{"compound": "rutile TiO2", "system": "(111) film clamped to the lattice of IrO2, space group Cm, the ideal rutile cell's axes a ≤ b", "method": "PBEsol", "remark": "not checked against measurements; functionals disagree on whether it's polar; its symmetry isn't settled; undoped rutile TiO2 comes out much too soft", "mean polar displacement of Ti along a [Å]": 0.002, "mean polar displacement of Ti along b [Å]": 0.002, "mean polar displacement of Ti along c [Å]": 0.007}
{"compound": "zinc blende Al0.67Sc0.33N with Lu on 8.33% of the cation sites", "system": "stress-free, one quasi-random Al28Sc16Lu4N48 cell", "method": "r2SCAN+rVV10", "effective coordination number of N": 3.8, "mean bond length of N [Å]": 1.972}
{"compound": "the gas-phase dissociative electron attachment e⁻ + SnH2(CO) → SnH2⁻ + CO", "method": "PBE0-D3(BJ)//ωB97X-D3(BJ)", "remark": "not checked against measurements", "thermochemical threshold energy at 0 K [eV]": -0.69}
{"compound": "interfacial S in the Rh(111)/Al2O3(0001) coincidence interface (alpha polymorph of Al2O3, Al-terminated)", "system": "solute coverage 1 atom per 0.75 nm², 3:1 coincidence cell, 30° rotation, Al2O3 strained -2.2% and -2.2%", "method": "PBEsol", "remark": "not checked against measurements; an idealized interface, with no sites tried inside the Al2O3; the cell's two interfaces act on each other across the thin layer", "segregation energy from a substitutional site in bulk Rh (negative if bound) (most stable site) [eV]": -1.26}
{"compound": "zinc blende AlP", "space_group": "F-43m", "system": "Cu substitutional on Al (CuAl), net charge -2 e", "method": "HSE06 (partly with r2SCAN force constants) + T-matrix", "remark": "not checked against measurements; the defect's scattering is probably a little low; a weak resonance can come from the cell's size", "resonant phonon-scattering frequency [THz]": 2.8}
{"compound": "N vacancy near the interface of Si3N4 on the polar faces of GaN", "system": "1.4 Å into the amorphous Si3N4 from interface 2, the N face, (000-1), of GaN against Si3N4, total charge +2, reaction: H in the N vacancy → the vacancy + H on a nearby anion", "method": "r2SCAN", "remark": "one path at one site in one model; only H's modes are counted; not checked against measurements", "zero-point correction to the forward barrier (with hydrogen) [eV]": -0.112, "zero-point correction to the forward barrier (with deuterium) [eV]": -0.079, "zero-point correction to the reverse barrier (with hydrogen) [eV]": -0.189, "zero-point correction to the reverse barrier (with deuterium) [eV]": -0.134, "zero-point correction to the reaction energy (with hydrogen) [eV]": 0.077, "zero-point correction to the reaction energy (with deuterium) [eV]": 0.054}
{"compound": "amorphous indium gallium zinc oxide with an atomic ratio of In:Ga:Zn = 2:3:1", "system": "Zn atom (bonded to 3 O and 1 H; to 4 O without the defect; 2.25 Å from the defect) at an O vacancy holding two H (charge 0; as two H on metals; the missing O was bonded to 2 In, 1 Ga and 1 Zn; nearest metals In at 1.8 Å, Ga at 2.1 Å, Zn at 2.4 Å, In at 2.4 Å and In at 3.4 Å)", "method": "r2SCAN", "remark": "not checked against measurements; a learned potential made the glass; with the core hole its sign may differ", "initial-state Zn 1s binding-energy shift (relative to its element's mean in the defect-free film) [eV]": 0.62, "initial-state Zn 1s binding-energy shift (relative to the same atom without the defect) [eV]": 0.34}
{"compound": "amorphous Si3N4 with 4.3 NH2 and 4.3 NH per nm²", "system": "reaction N-H* + Ru(EtCp)2 → N-Ru(EtCp)* + EtCpH (Ru(EtCp)2 = bis(ethylcyclopentadienyl)ruthenium) at a full inhibitor layer of methanesulfonic acid (bound by MeSO3H + NH2* → CH3SO3* + NH3; 3.4 per nm²), less one molecule per cell,, 1.16 nm² cell, gas at 10 Pa", "method": "transition-state theory on rev-vdW-DF2//r2SCAN+rVV10", "remark": "not checked against measurements; a spectator ligand has slipped on or left its metal; an unconfirmed saddle; its edge-sharing tetrahedra may be unusually reactive; one patch of a glass that a learned potential made; the separated products may be too high; the slab has a lower form; with estimated vibrations", "log10 of the net rate per site in s⁻¹, ignoring competing reactions (150 °C)": -31.2, "log10 of the net rate per site in s⁻¹, ignoring competing reactions (250 °C)": -25.5, "log10 of the net rate per site in s⁻¹, ignoring competing reactions (350 °C)": -21.6}
{"compound": "Ni3N", "space_group": "P6322", "system": "r2SCAN structure", "method": "r2SCAN + Boltzmann transport with a constant mean free path", "remark": "this method missed its lab check; so anisotropic that a polycrystal's value can lie far from the mean", "apparent carrier density from the size of the mean Hall coefficient at 295 K [×10²² cm⁻³]": 1.94, "Hall mobility at 295 K per nm of mean free path [cm²/(V s)]": 2.20}
{"compound": "NTa2", "space_group": "P-3m1", "system": "random substitution of tantalum by titanium, 3.0 defects per 100 lattice sites, i.e. 5% of the Ta sublattice", "method": "r2SCAN on PBEsol geometries", "density of states at the Fermi level [states/(eV atom)]": 0.37}
{"compound": "Cl on O's site in amorphous InGaZnO4 of low density (4.75 g/cm³)", "system": "charge +1, as a chloride ion, with Cl bonded to Zn at 2.41 Å, Zn at 2.60 Å, In at 2.61 Å", "method": "r2SCAN", "remark": "a learned potential made the glass", "highest harmonic wavenumber of the defect's atoms, with the host held [cm-1]": 265, "Bader charge of that Cl [e]": -0.66}
{"compound": "gas-phase dipolar dissociation e⁻ + CdBr → Cd⁺ + Br⁻ + e⁻", "method": "B2GP-PLYP-D3(BJ)//ωB97X-D3(BJ)", "remark": "not checked against measurements", "thermochemical threshold energy at 0 K [eV]": 7.06}
{"compound": "gaseous Mg(CF3)2", "system": "name: bis(trifluoromethyl)magnesium", "method": "binary-encounter-Bethe (BEB) theory on Hartree-Fock orbitals with an ωB97M-V threshold", "remark": "not checked against measurements", "total electron-impact ionization cross section at 12 eV [Å²]": 0.103, "total electron-impact ionization cross section at 15 eV [Å²]": 0.442, "total electron-impact ionization cross section at 20 eV [Å²]": 1.38, "total electron-impact ionization cross section at 30 eV [Å²]": 4.47, "total electron-impact ionization cross section at 50 eV [Å²]": 8.14, "total electron-impact ionization cross section at 70 eV [Å²]": 9.77}
{"compound": "wurtzite GaN", "space_group": "P63mc", "system": "Cu on Ga's site, charge -1, spin 1/2, about Cs symmetry, nucleus: N with 3 Ga at 1.92 Å and 1 Cu at 1.96 Å, 1.96 Å from the atom with the most spin", "method": "HSE06", "principal ¹⁴N hyperfine value (smallest in size) [MHz]": 18.9, "principal ¹⁴N hyperfine value (middle in size) [MHz]": 18.9, "principal ¹⁴N hyperfine value (largest in size) [MHz]": 40.2, "core-polarization part of the isotropic ¹⁴N hyperfine coupling [MHz]": -6.51}
{"compound": "near-interfacial V_O defect containing 2 added F atoms, a-Al2O3 on a-InGaZnO4", "system": "within non-crystalline InGaZnO4, 2.4 Å from interface no. 1", "method": "HSE06", "remark": "one site in one model; a nearby site is lower; a lower state of another sort isn't counted; a lower structure may be missing; not checked against measurements", "passivation reaction energy (negative if exothermic) exchanging atoms with F2 molecules (Fermi level at mid-gap of amorphous InGaZnO4) [eV]": -5.70, "passivation reaction energy (negative if exothermic) from 2 HF, releasing H2 (Fermi level at mid-gap of amorphous InGaZnO4) [eV]": 0.11}
{"compound": "amorphous In-Ga oxide (In:Ga = 1:1)", "system": "O atom (bonded to 2 In and 1 Ga; 2.89 Å from the defect) at interstitial H (charge -1; as H on metal; nearest metals In at 1.7 Å, In at 2.0 Å, Ga at 3.2 Å, Ga at 3.5 Å and In at 3.5 Å)", "method": "HSE06 on r2SCAN geometries", "remark": "such values missed their lab check; a learned potential made the glass; usually not the lowest form at this charge; includes a lasting rearrangement of the glass", "quadrupole coupling C_Q of ¹⁷O [MHz]": 3.34}